Computed values

HfTi5Nb2N8 (I4/mmm) was studied in HSE06, where its elastic tensor component C33 equals 684.2 GPa, its elastic tensor component C44 equals 166.3 GPa and its isotropic Poisson ratio (VRH) equals 0.234.
Within PBEsol, C1 Hf1 Te1 Zr1 (P-3m1) is found to have an elastic tensor component C33 of 287.3 GPa, an elastic tensor component C44 of 124.5 GPa, an isotropic Poisson ratio (VRH) of 0.221, a longitudinal sound velocity vl (polycrystalline) of 5.450 km/s, a transverse wave speed cT in a polycrystalline solid of 3.264 km/s and an elastic Debye temperature θD of 415.4 K.